Task: estimate the ωB97M-V/SMD//B3LYP-D4 result for the wet-etch step cleaving the Si-H bond of SiH2(GeH3)-H (SiGe cluster model) with OH⁻ and N(CH3)4⁺ in water (3 additional explicit water molecules, 1 M preassociated etchant, associative pathway) (remark: this method missed its lab check; the change with temperature is unreliable).
Answer: largest free energy barrier at 80 °C measured from the reactants or any preceding minimum 77.9 kJ mol⁻¹ and log10 of the per-bond transition state theory rate in s⁻¹ at 80 °C with 1 M preformed etchant complex 1.3

Task: estimate the ωB97M-V/SMD//B3LYP-D4 result for the cleavage of the Si–N bond in the silicon nitride model cluster Si(OH)3-NHSi(OH)3 by aqueous OH⁻ in the presence of N(CH3)4⁺ (3 additional explicit water molecules, 1 M preassociated etchant, associative pathway) (remark: this method missed its lab check; the change with temperature is unreliable; ωB97M-V's Si-N barriers are far below those from measured etch rates).
Answer: largest free energy barrier at 80 °C measured from the reactants or any preceding minimum 57.5 kJ mol⁻¹ and log10 of the per-bond transition state theory rate in s⁻¹ at 80 °C with 1 M preformed etchant complex 4.4

Q: What does ωB97M-V/SMD//B3LYP-D4 give for neutral aqueous hydrolysis of Si(OSiH3)F2–OSiH3 (a cluster mimicking SiO2) at the Si–O bond (with 1 more explicit water, in pure H2O, adduct-forming associative path) (remark: this method missed its lab check; the change with temperature is unreliable)?
A: The largest free energy barrier at 80 °C measured from the reactants or any preceding minimum is 81.4 kJ mol⁻¹, the log10 k (Eyring, per bond, k in s⁻¹, 80 °C, pure water) is 0.8, the largest free energy barrier at 160 °C measured from the reactants or any preceding minimum is 95.8 kJ mol⁻¹ and the log10 k (Eyring, per bond, k in s⁻¹, 160 °C, pure water) is 1.4.

Q: What does ωB97M-V/SMD//B3LYP-D4 give for the aqueous oxidation of the Si-Si bond of SiH(SiH3)(OH)-SiH3 (a cluster model of silicon) by peracetic acid with HF (3 further explicit waters, etchant at 1 mol/L, its parts already together, multistep oxidation) (remark: this method missed its lab check; the change with temperature is unreliable)?
A: The largest free energy barrier at 80 °C measured from the reactants or any preceding minimum is 93.5 kJ mol⁻¹ and the log10 of the per-bond transition state theory rate in s⁻¹ at 80 °C with 1 M preformed etchant complex is -1.0.

Task: estimate the ωB97M-V/SMD//B3LYP-D4 result for the aqueous cleavage of the Si-H bond of Si-H on the dimer of a nine-atom cage cut from Si(100) and capped with H (a cluster model of silicon) by F⁻ with NH4⁺ (3 additional explicit water molecules, 1 M preassociated etchant, associative pathway) (remark: this method missed its lab check; the change with temperature is unreliable).
Answer: largest free energy barrier at 80 °C measured from the reactants or any preceding minimum 130.7 kJ mol⁻¹ and log10 of the per-bond transition state theory rate in s⁻¹ at 80 °C with 1 M preformed etchant complex -6.5

Task: estimate the ωB97M-V/SMD//B3LYP-D4 result for the reaction SiH(SiH3)(OH)-SiH3 + NH2O⁻ (Si-Si cleavage, aqueous, Si cluster model) (3 added explicit waters, c(etchant) = 1 mol/L, along the associative path) (remark: this method missed its lab check; the change with temperature is unreliable).
Answer: largest free energy barrier at 80 °C measured from the reactants or any preceding minimum 28.1 kJ mol⁻¹ and log₁₀(k_TST/s⁻¹) per bond (80 °C, [etchant] = 1 M) 8.7

Q: What does ωB97M-V/SMD//B3LYP-D4 give for the aqueous cleavage of the Si-O bond of SiF-O at a corner of the prism Si6O9, on the edge between its two triangles, whose other corners bear H (a cluster model of SiO2) by acid hydrolysis with H3O⁺ (3 further explicit waters, etchant at 1 mol/L, associative path) (remark: this method missed its lab check; the change with temperature is unreliable; a structure keeps a stray imaginary mode; probably too high, as the hydronium must stay beside the bond)?
A: The largest free energy barrier at 80 °C measured from the reactants or any preceding minimum is 113.5 kJ mol⁻¹, the log₁₀(k_TST/s⁻¹) per bond (80 °C, [etchant] = 1 M) is -3.9, the largest free energy barrier at 160 °C measured from the reactants or any preceding minimum is 130.1 kJ mol⁻¹ and the log₁₀(k_TST/s⁻¹) per bond (160 °C, [etchant] = 1 M) is -2.7.

Task: estimate the ωB97M-V/SMD//B3LYP-D4 result for neutral aqueous hydrolysis of Si(OH)3–Ge(SiH3)3 (a cluster mimicking SiGe) at the Si–Ge bond (3 additional explicit water molecules, pure water, associative mechanism) (remark: this method missed its lab check; the change with temperature is unreliable; ωB97M-V's barriers for Ge and SiGe are far above those from measured etch rates).
Answer: largest free energy barrier at 80 °C measured from the reactants or any preceding minimum 75.3 kJ mol⁻¹, log10 k (Eyring, per bond, k in s⁻¹, 80 °C, pure water) 1.7, largest free energy barrier at 160 °C measured from the reactants or any preceding minimum 91.0 kJ mol⁻¹ and log10 k (Eyring, per bond, k in s⁻¹, 160 °C, pure water) 2.0

Task: estimate the ωB97M-V/SMD//B3LYP-D4 result for the aqueous cleavage of the In-P bond of In(OH)2(H2O)-PH2 (a cluster model of InP) by water (no further explicit waters, etchant at 1 mol/L, hydrolysis) (remark: this method missed its lab check; the change with temperature is unreliable; the metal has fewer neighbors than in many solids, so may react far more easily than its film; the metal may hold too few waters; ωB97M-V's barriers on metals are below measured ones).
Answer: largest free energy barrier at 80 °C measured from the reactants or any preceding minimum 115.9 kJ mol⁻¹, log10 k (Eyring, per bond, k in s⁻¹, 80 °C, pure water) -4.3, largest free energy barrier at 160 °C measured from the reactants or any preceding minimum 124.8 kJ mol⁻¹ and log10 k (Eyring, per bond, k in s⁻¹, 160 °C, pure water) -2.1

Task: estimate the ωB97M-V/SMD//B3LYP-D4 result for neutral aqueous hydrolysis of Ge(OH)3–OGe(OH)3 (a cluster mimicking GeO2) at the Ge–O bond (4 additional explicit water molecules, pure water, associative mechanism) (remark: this method missed its lab check; the change with temperature is unreliable).
Answer: largest free energy barrier at 80 °C measured from the reactants or any preceding minimum 65.4 kJ mol⁻¹, log10 k (Eyring, per bond, k in s⁻¹, 80 °C, pure water) 3.2, largest free energy barrier at 160 °C measured from the reactants or any preceding minimum 85.4 kJ mol⁻¹ and log10 k (Eyring, per bond, k in s⁻¹, 160 °C, pure water) 2.7

Task: estimate the ωB97M-V/SMD//B3LYP-D4 result for the bond-cleaving attack of F⁻ in water on the Ge–N bond of GeF3-NHGe(OH)3 (a model cluster for an oxidized Ge nitride surface) (3 added explicit waters, c(etchant) = 1 mol/L, along the associative path) (remark: this method missed its lab check; the change with temperature is unreliable).
Answer: largest free energy barrier at 80 °C measured from the reactants or any preceding minimum 48.8 kJ mol⁻¹ and log₁₀(k_TST/s⁻¹) per bond (80 °C, [etchant] = 1 M) 5.6

Q: What does ωB97M-V/SMD//B3LYP-D4 give for Al–N bond cleavage in AlF2(H2O)-NHAl(OH)2(H2O) (a cluster model of AlN) by HCl in aqueous solution (with 3 extra waters treated explicitly, 1 mol L⁻¹ preassembled etchant, metal first coordinates the incoming group) (remark: this method missed its lab check; the change with temperature is unreliable; the metal has fewer neighbors than in many solids, so may react far more easily than its film; the metal may hold too few waters; ωB97M-V's barriers on metals are below measured ones; forms with a further bridge, which can be much lower, were left out)?
A: The largest free energy barrier at 80 °C measured from the reactants or any preceding minimum is 73.4 kJ mol⁻¹ and the log10 of the per-bond transition state theory rate in s⁻¹ at 80 °C with 1 M preformed etchant complex is 2.0.

Task: estimate the ωB97M-V/SMD//B3LYP-D4 result for the reaction in which Cl2 oxidizes the Si-Si bond of the silicon model cluster Si(SiH3)(OH)2-SiH3 in water (oxidation in a single elementary step, 1 molar etchant, 3 more waters included explicitly) (remark: this method missed its lab check; the change with temperature is unreliable).
Answer: largest free energy barrier at 80 °C measured from the reactants or any preceding minimum 79.6 kJ mol⁻¹ and log₁₀(k_TST/s⁻¹) per bond (80 °C, [etchant] = 1 M) 1.1

Q: What does ωB97M-V/SMD//B3LYP-D4 give for the reaction of HF2⁻ with SiF3-CH2F in water that breaks the Si-C bond (cluster model of an as-made or post-plasma low-k film) (3 added explicit waters, c(etchant) = 1 mol/L, along the associative path) (remark: this method missed its lab check; the change with temperature is unreliable)?
A: The largest free energy barrier at 80 °C measured from the reactants or any preceding minimum is 96.5 kJ mol⁻¹ and the log₁₀(k_TST/s⁻¹) per bond (80 °C, [etchant] = 1 M) is -1.4.

Task: estimate the ωB97M-V/SMD//B3LYP-D4 result for the aqueous cleavage of the Si-O bond of Si(OSiH3)2(O⁻)-OSiH3 (a cluster model of SiO2 in an alkali) by acid hydrolysis with H3O⁺ (3 added explicit waters, c(etchant) = 1 mol/L, along the associative path) (remark: this method missed its lab check; the change with temperature is unreliable).
Answer: largest free energy barrier at 80 °C measured from the reactants or any preceding minimum 68.8 kJ mol⁻¹, log₁₀(k_TST/s⁻¹) per bond (80 °C, [etchant] = 1 M) 2.7, largest free energy barrier at 160 °C measured from the reactants or any preceding minimum 72.6 kJ mol⁻¹ and log₁₀(k_TST/s⁻¹) per bond (160 °C, [etchant] = 1 M) 4.2

Q: What does ωB97M-V/SMD//B3LYP-D4 give for Si–O bond cleavage in Si(OH)3-OAl(OH)2(H2O) (aluminum silicate cluster model) by HF2⁻ in aqueous solution (3 added explicit waters, c(etchant) = 1 mol/L, along the associative path) (remark: this method missed its lab check; the change with temperature is unreliable; the metal has fewer neighbors than in many solids, so may react far more easily than its film; the metal may hold too few waters; forms with a further bridge, which can be much lower, were left out)?
A: The largest free energy barrier at 80 °C measured from the reactants or any preceding minimum is 63.4 kJ mol⁻¹ and the log₁₀(k_TST/s⁻¹) per bond (80 °C, [etchant] = 1 M) is 3.5.

Task: estimate the ωB97M-V/SMD//B3LYP-D4 result for F⁻-assisted Ge–Si bond oxidation by H2O2 in water for the Ge(SiH3)2(OH)-SiH3 cluster model of SiGe (3 additional explicit water molecules, 1 M preassociated etchant, stepwise oxidation) (remark: this method missed its lab check; the change with temperature is unreliable; ωB97M-V's barriers for Ge and SiGe are far above those from measured etch rates).
Answer: largest free energy barrier at 80 °C measured from the reactants or any preceding minimum 79.5 kJ mol⁻¹ and log10 of the per-bond transition state theory rate in s⁻¹ at 80 °C with 1 M preformed etchant complex 1.1

Q: What does ωB97M-V/SMD//B3LYP-D4 give for aqueous Si-N scission of Si(NHSiH3)2(NH2)-NHSiH3 (SiN cluster model) by 2 HF (3 additional explicit water molecules, 1 M preassociated etchant, associative pathway) (remark: this method missed its lab check; the change with temperature is unreliable; ωB97M-V's Si-N barriers are far below those from measured etch rates)?
A: The largest free energy barrier at 80 °C measured from the reactants or any preceding minimum is 34.8 kJ mol⁻¹ and the log10 of the per-bond transition state theory rate in s⁻¹ at 80 °C with 1 M preformed etchant complex is 7.7.

Q: What does ωB97M-V/SMD//B3LYP-D4 give for the wet chemical oxidation of the Ge-Si bond in SiGe (cluster model Ge(SiH3)2(OH)-SiH3) by aqueous H2O2 (with 3 extra water molecules treated explicitly, 1 mol L⁻¹ etchant, oxidation via a multistep mechanism) (remark: this method missed its lab check; the change with temperature is unreliable; ωB97M-V's barriers for Ge and SiGe are far above those from measured etch rates)?
A: The largest free energy barrier at 80 °C measured from the reactants or any preceding minimum is 93.5 kJ mol⁻¹ and the log₁₀(k_TST/s⁻¹) per bond (80 °C, [etchant] = 1 M) is -1.0.

Task: estimate the ωB97M-V/SMD//B3LYP-D4 result for the aqueous cleavage of the Si-Si bond of SiH2(SiH3)-SiH3 (a cluster model of silicon) by OH⁻ (2 further explicit waters, etchant at 1 mol/L, associative path) (remark: this method missed its lab check; the change with temperature is unreliable).
Answer: largest free energy barrier at 80 °C measured from the reactants or any preceding minimum 46.5 kJ mol⁻¹ and log₁₀(k_TST/s⁻¹) per bond (80 °C, [etchant] = 1 M) 6.0

Q: What does ωB97M-V/SMD//B3LYP-D4 give for the aqueous cleavage of the W-N bond of WO2(OH)-NHWO2OH (a cluster model of the oxidised surface of a nitride of W) by water (3 further explicit waters, in pure water, hydrolysis) (remark: this method missed its lab check; the change with temperature is unreliable; the metal has fewer neighbors than in many solids, so may react far more easily than its film; the metal may hold too few waters; ωB97M-V's barriers on metals are below measured ones; forms with a further bridge, which can be much lower, were left out)?
A: The largest free energy barrier at 80 °C measured from the reactants or any preceding minimum is 27.2 kJ mol⁻¹, the log10 k (Eyring, per bond, k in s⁻¹, 80 °C, pure water) is 8.8, the largest free energy barrier at 160 °C measured from the reactants or any preceding minimum is 27.6 kJ mol⁻¹ and the log10 k (Eyring, per bond, k in s⁻¹, 160 °C, pure water) is 9.6.

Q: What does ωB97M-V/SMD//B3LYP-D4 give for the Si(OH)3-OAs(OH)2 + H2F3⁻ reaction in water (Si–O cleavage, cluster model of arsenic-doped oxide) (3 added explicit waters, c(etchant) = 1 mol/L, along the associative path) (remark: this method missed its lab check; the change with temperature is unreliable)?
A: The largest free energy barrier at 80 °C measured from the reactants or any preceding minimum is 63.6 kJ mol⁻¹ and the log₁₀(k_TST/s⁻¹) per bond (80 °C, [etchant] = 1 M) is 3.5.

Task: estimate the ωB97M-V/SMD//B3LYP-D4 result for neutral hydrolysis in water of the Y–O bond in the Y silicate cluster model Y(OH)2(H2O)–OSi(OH)3 (hydrolysis pathway, in pure water, 3 extra water molecules treated explicitly) (remark: this method missed its lab check; the change with temperature is unreliable; the metal has fewer neighbors than in many solids, so may react far more easily than its film; the metal may hold too few waters; ωB97M-V's barriers on metals are below measured ones; forms with a further bridge, which can be much lower, were left out).
Answer: largest free energy barrier at 80 °C measured from the reactants or any preceding minimum 31.4 kJ mol⁻¹, log10 k (Eyring, per bond, k in s⁻¹, 80 °C, pure water) 8.2, largest free energy barrier at 160 °C measured from the reactants or any preceding minimum 32.3 kJ mol⁻¹ and log10 k (Eyring, per bond, k in s⁻¹, 160 °C, pure water) 9.1

Q: What does ωB97M-V/SMD//B3LYP-D4 give for neutral aqueous hydrolysis of ZrF3–OZr(OH)3 (a cluster mimicking ZrO2) at the Zr–O bond (hydrolysis pathway, in pure water, 3 extra water molecules treated explicitly) (remark: this method missed its lab check; the change with temperature is unreliable; the metal has fewer neighbors than in many solids, so may react far more easily than its film; the metal may hold too few waters; ωB97M-V's barriers on metals are below measured ones; forms with a further bridge, which can be much lower, were left out)?
A: The largest free energy barrier at 80 °C measured from the reactants or any preceding minimum is 50.5 kJ mol⁻¹, the log10 k (Eyring, per bond, k in s⁻¹, 80 °C, pure water) is 5.4 and the log10 k (Eyring, per bond, k in s⁻¹, 160 °C, pure water) is 6.9.